First-principles data

gas-phase reaction AlH2F → AlH + HF; transition-state theory on ωB97M-V//PBE0-D3(BJ) (remark: not checked against measurements); log10 of the high-pressure-limit unimolecular rate constant k∞ in s⁻¹ at 200 °C -22.6; log10 of the high-pressure-limit unimolecular rate constant k∞ in s⁻¹ at 300 °C -16.2; log10 of the high-pressure-limit unimolecular rate constant k∞ in s⁻¹ at 400 °C -11.7
the gas-phase reaction In(OiPr) → InH + Me2CO; transition-state theory on ωB97M(2)//ωB97M-V (remark: not checked against measurements; the saddle lies below the separated products); log10 of the high-pressure-limit unimolecular rate constant k∞ in s⁻¹ at 200 °C -1.3; log10 of the high-pressure-limit unimolecular rate constant k∞ in s⁻¹ at 300 °C 1.2; log10 of the high-pressure-limit unimolecular rate constant k∞ in s⁻¹ at 400 °C 3.0
gas-phase reaction BCl2(NMe2) → BHCl2 + MeN=CH2; transition-state theory on ωB97M(2)//PBE0-D3(BJ) (remark: not checked against measurements); log10 of the high-pressure-limit unimolecular rate constant k∞ in s⁻¹ at 200 °C -17.2; log10 of the high-pressure-limit unimolecular rate constant k∞ in s⁻¹ at 300 °C -11.9; log10 of the high-pressure-limit unimolecular rate constant k∞ in s⁻¹ at 400 °C -8.1
gas-phase reaction SnCl3(NMe2) → SnHCl3 + MeN=CH2; transition-state theory on PBE0-D3(BJ) (remark: not checked against measurements); log10 of the high-pressure-limit unimolecular rate constant k∞ in s⁻¹ at 200 °C -13.4; log10 of the high-pressure-limit unimolecular rate constant k∞ in s⁻¹ at 300 °C -8.7; log10 of the high-pressure-limit unimolecular rate constant k∞ in s⁻¹ at 400 °C -5.4
gas-phase reaction GeMe3(NHtBu) → GeMe3(NH2) + Me2C=CH2; transition-state theory on r²SCAN-D4//PBE0-D3(BJ) (remark: not checked against measurements); log10 of the high-pressure-limit unimolecular rate constant k∞ in s⁻¹ at 200 °C -15.9; log10 of the high-pressure-limit unimolecular rate constant k∞ in s⁻¹ at 300 °C -10.8; log10 of the high-pressure-limit unimolecular rate constant k∞ in s⁻¹ at 400 °C -7.2
gas-phase reaction GeCl3(OiPr) → GeHCl3 + Me2CO; transition-state theory on ωB97M-V//PBE0-D3(BJ) (remark: not checked against measurements); log10 of the high-pressure-limit unimolecular rate constant k∞ in s⁻¹ at 200 °C -14.9; log10 of the high-pressure-limit unimolecular rate constant k∞ in s⁻¹ at 300 °C -10.0; log10 of the high-pressure-limit unimolecular rate constant k∞ in s⁻¹ at 400 °C -6.5
gas-phase reaction ZnH(NEt2) → ZnH(NHEt) + C2H4; transition-state theory on r²SCAN-D4//PBE0-D3(BJ) (remark: not checked against measurements); log10 of the high-pressure-limit unimolecular rate constant k∞ in s⁻¹ at 200 °C -15.4; log10 of the high-pressure-limit unimolecular rate constant k∞ in s⁻¹ at 300 °C -10.3; log10 of the high-pressure-limit unimolecular rate constant k∞ in s⁻¹ at 400 °C -6.7
the gas-phase reaction Hf(OiPr)4 → Hf(OH)(OiPr)3 + propene; transition-state theory on PBE0-D3(BJ) (remark: not checked against measurements); log10 of the high-pressure-limit unimolecular rate constant k∞ in s⁻¹ at 200 °C -15.5; log10 of the high-pressure-limit unimolecular rate constant k∞ in s⁻¹ at 300 °C -10.3; log10 of the high-pressure-limit unimolecular rate constant k∞ in s⁻¹ at 400 °C -6.7
gas-phase reaction ZnH(NiPr2) → Zn + HNiPr2; transition-state theory on PBE0-D3(BJ) (remark: not checked against measurements); log10 of the high-pressure-limit unimolecular rate constant k∞ in s⁻¹ at 200 °C -14.3; log10 of the high-pressure-limit unimolecular rate constant k∞ in s⁻¹ at 300 °C -9.5; log10 of the high-pressure-limit unimolecular rate constant k∞ in s⁻¹ at 400 °C -6.1
gas-phase reaction ZnMe(NHiPr) → ZnMe(NH2) + propene; transition-state theory on r²SCAN-D4//PBE0-D3(BJ) (remark: not checked against measurements); log10 of the high-pressure-limit unimolecular rate constant k∞ in s⁻¹ at 200 °C -15.2; log10 of the high-pressure-limit unimolecular rate constant k∞ in s⁻¹ at 300 °C -10.3; log10 of the high-pressure-limit unimolecular rate constant k∞ in s⁻¹ at 400 °C -6.9
gas-phase reaction Mo(NEt2)4 → MoH(NEt2)3 + EtN=CHMe; transition-state theory on ωB97M-V//PBE0-D3(BJ) (remark: not checked against measurements; the saddle lies below the separated products; a ground state's spin is unsure; the products need a change of spin); log10 of the high-pressure-limit unimolecular rate constant k∞ in s⁻¹ at 200 °C -0.8; log10 of the high-pressure-limit unimolecular rate constant k∞ in s⁻¹ at 300 °C 1.7; log10 of the high-pressure-limit unimolecular rate constant k∞ in s⁻¹ at 400 °C 3.5
gas-phase reaction ZnH(NiPr2) → ZnH(NHiPr) + propene; transition-state theory on ωB97M-V//PBE0-D3(BJ) (remark: not checked against measurements); log10 of the high-pressure-limit unimolecular rate constant k∞ in s⁻¹ at 200 °C -16.0; log10 of the high-pressure-limit unimolecular rate constant k∞ in s⁻¹ at 300 °C -10.8; log10 of the high-pressure-limit unimolecular rate constant k∞ in s⁻¹ at 400 °C -7.2